| formula | symmetry | system | functional | surface energy [J m-2] |
|---|---|---|---|---|
| MnGaGe | P4/nmm | (001) surface, 17.6 Å film | PBE | 1.1 |
| scandium cadmium indium oxide (ScCdInO₄) | R3m | (112̄0) surface, film thickness 5.1 Å | PET-MAD-S 1.6+D3(BJ) (machine-learned potential) | 1.4 |